isolated system of one neutral bromine atom and one neutral rhenium atom, lowest-energy state found, with respect to the isolated atoms
functional: scalar-relativistic LDA
remark: not checked against measurements
energy relative to the separated atoms at R = 0.8 Å: 535.2 eV
energy relative to the separated atoms at R = 0.9 Å: 329.5 eV
energy relative to the separated atoms at R = 1 Å: 206.6 eV

pristine Ru(0001), Ru atom (in C9H10O3Ru; bonded to 4 C and O, and to 2 Ru of the surface) of reacted tricarbonyl(2,3-dimethylbutadiene)ruthenium (split into C8H10O2Ru (on Ru) and CO (on Ru)), adsorption density 0.99 nm⁻²
functional: RPBE ΔSCF on r2SCAN+rVV10 geometries
remark: not checked against measurements; other products may be lower; less sure for a transition metal in a compound
core-level Ru 3d5/2 binding-energy shift (relative to Ru bonded to 7 C in gaseous Ru(dmbd)(CO)3, after adding the adsorbate-free surface's work function): -2.13 eV

Ti_Mo with adjacent adsorbed H in monolayer 2H-MoSe₂ without substrate
functional: dielectric-dependent range-separated hybrid r2SCAN
ground-state charge for electron chemical potential at midgap: -1 e
stable charge state, max.: 1 e
most negative thermodynamically stable charge: -1 e

amorphous InGaZnO4 of low density (5.53 g/cm³), In atom (neighbours O at 2.07, 2.11, 2.15, 2.15 and 2.29 Å; H at 2.01 Å; nearest metal Ga at 3.00 Å; 2.01 Å from the defect) at an O vacancy holding one H (charge 0; as H on metal; the missing O was bonded to 2 In, 1 Ga and 1 Zn; nearest metals Zn at 1.6 Å, In at 2.1 Å, In at 2.7 Å, Ga at 3.2 Å and Zn at 3.5 Å)
functional: LAK on r2SCAN geometries
remark: a learned potential made the glass; this form is never the stable one in HSE06
atomic s spin population ρs in the PAW sphere: 0.010 electrons
p contribution to the atom's net spin in its projector augmented-wave (PAW) sphere: 0.015 electrons
d-orbital spin population in the atom's PAW sphere: 0.008 electrons

an O vacancy with added H near the interface of amorphous Al2O3 on amorphous InGaZnO4, 2.5 Å into the amorphous InGaZnO4 from interface 2
functional: HISS
remark: one site in one model; shallow levels aren't counted; the passivant doesn't stay bonded at the defect; includes a wider rearrangement of the stack; its depth differs with its charge
most stable defect charge state with the Fermi energy at the amorphous InGaZnO₄ valence-band edge: 3 e
thermodynamically stable charge state for EF at the a-InGaZnO₄ CBM: 1 e

Si-terminated bare CoSi₂(111) surface (outermost trilayer Si-Co-Si), S atom (bonded to H and C, and to Co of the surface) of intact adsorbed EtSH, adsorption density 0.91 nm⁻²
functional: r2SCAN on r2SCAN+rVV10 geometries
atoms-in-molecules (AIM) charge on S in the ground state: 0.02 e
final-state Bader charge of S, including the core-hole charge: -0.15 e
adsorbate Bader electron gain in the core-hole state (overstates charge transfer): 0.66

β-Ga2O3 (C2/m), As on O's site, on the O site with 4 Ga neighbours at a mean 2.01 Å, net spin 0 μB at charge +3 and 1 μB at charge +2, in a metastable form at charge +2
functional: HSE06
remark: it has rearranged away from the named sites; one charge is never the lowest (negative U)
triple donor level (3+/2+) above Ev: 3.48 eV
triple donor level (3+/2+) below Ec: 0.73 eV

gas-phase dissociative electron attachment e⁻ + W(NtBu)2 → W(NtBu)⁻ + NtBu
functional: r2SCAN-D4//ωB97X-D3(BJ)
remark: not checked against measurements
Eth (thermochemical, 0 K): 4.80 eV

AlIr (Pm3̄m), slip by 1/2[11̄1] on the (110) plane, ε⊥ = +3% (tension positive), energies as enthalpies at the resulting constant normal stress
functional: r2SCAN
magnitude of the slip vector: 2.593 Å

NH₂/NH-terminated amorphous Si₃N₄ (4.3 NH₂/nm², 4.3 NH/nm²), reaction N-H* + Ru(tmm)(CO)3 → N-Ru(CO)3(tmm·H)* (Ru(tmm)(CO)3 = tricarbonyl(trimethylenemethane)ruthenium) at a full inhibitor layer of methanesulfonic acid (bound by MeSO3H + NH2* → CH3SO3* + NH3; 3.4 per nm²), 1.16 nm² supercell, gas pressure 10 Pa
functional: transition-state theory on HSE06-D3(BJ)//r2SCAN+rVV10
remark: not checked against measurements; a higher saddle may lie on the way; from a constrained structure, not a true saddle; its edge-sharing tetrahedra may be unusually reactive; one patch of a glass that a learned potential made; the slab has a lower form; the true top may be higher; with estimated vibrations
log10(k/s⁻¹) from the adsorbed state at 250 °C: -15.9

hydrogenated amorphous silicon carbonitride (a-SiCN:H, 21 at.% H, Si₄₆N₃₂C₂₆H₂₈ cell), reaction Si-C + NH3 → Si-NH2 + H-C of one molecule with one Si-C bond, one site selected for low TS energy, d(Si–C) = 1.96 Å, attacked Si with 1 H and 3 C neighbors, leaving C with 4 Si, ∠Si–C–Si = 87°, 99°, 117° from the attacked bond
functional: r2SCAN+rVV10
remark: this method missed its lab check on reaction energies; the glass is a bond-switching model; this glass's gap and easiest reactions may be those of defects
reaction Gibbs energy at 25 °C and 1 bar partial pressure of each gas: -0.15 eV
reaction Gibbs energy at 400 °C and 1 bar partial pressure of each gas: 0.46 eV
reaction Gibbs energy at 900 °C and 1 bar partial pressure of each gas: 1.23 eV

AlNi (Pm3̄m), unsupported (111) film with a thickness of 1.07 nm, made, 13-atomic-layer slab, Al termination on both surfaces, ordered F overlayer adsorbed on the upper one at a coverage of 7.1 atoms/nm², 300 K, current ∥ [101̄]
functional: RPBE on rescaled r2SCAN geometries
remark: not checked against measurements
Sharvin conductance per width GSh/W at a Fermi-level offset of -0.2 eV: 10.2 G₀/nm
Sharvin conductance per width GSh/W at a Fermi-level offset of -0.1 eV: 9.06 G₀/nm
Sharvin conductance per width GSh/W at a Fermi-level offset of +0.1 eV: 10.2 G₀/nm
Sharvin conductance per width GSh/W at a Fermi-level offset of +0.2 eV: 9.81 G₀/nm

diamond (C), migration of the bromine interstitial, path: the lowest for long-range travel, charge -1
functional: HSE06
remark: depends on the cell's size; the same calculation in r2SCAN missed its lab check
pressure derivative of the migration barrier, dE_m/dP: -1.7 Å^3
rate of change of the diffusion barrier with equibiaxial tensile strain in the (001) plane, lowest value over orientations: -74 meV/%
highest slope of migration energy vs. tensile biaxial strain in the (001) plane among hop orientations: 407 meV/%
lower limit over orientations of the slope of hopping barrier versus tensile strain, uniaxial loading along [110]: -77 meV/%
(∂Em/∂ε)_max over orientations, uniaxial stress along [110], tension positive: 433 meV/%

amorphous In-Ga-Zn oxide (In:Ga:Zn = 2:1:2), O atom (neighbours Zn at 1.95 Å (which has 5 O), Zn at 2.10 Å (5 O), Zn at 2.11 Å (5 O), In at 2.22 Å (6 O)), defect-free, quenched sample 3, 1 eV broadening, energy scale calibrated to ZnO's measured peak
functional: LAK with a full core hole on r2SCAN geometries
remark: not checked against measurements; a learned potential made the glass
O K-edge XANES peak height (absolute cross section, peak 1 of 3): 1.28 Mb
σ_peak (O K-edge, 2nd of 3 peaks): 0.65 Mb
oxygen K-edge X-ray absorption cross section at peak 3 of 3: 0.50 Mb

H/Si(001)-(2×1) (fully covered apart from the reacting sites), band of the twist of SiH2 bonded to Ge and Si (mixed with the rock of SiH3 bonded to Si; wag of SiH2 bonded to Ge and Si; one mode per cell) at the reacting site after the step Si2H6(g) → Si2H5* + H* (at the two atoms of one dimer (bare Si and bare Ge)), cell area 2.4 nm²
functional: PBEsol
remark: not checked against measurements; the product may have lower forms
absolute IR intensity A per cell (E-field perpendicular to the surface): 5.2 km/mol

bare anatase TiO2(101), ordered monolayer of the sulfonic acid C6H6O3S (R-SO3H → RSO3* + H*, R = phenyl, H* on a surface anion), 3.45 molecules per nm², 2 per cell
functional: rev-vdW-DF2
remark: this kind of calculation missed its lab check; such tilts were far too large
tail tilt ⟨θ⟩ from the surface normal: 40 deg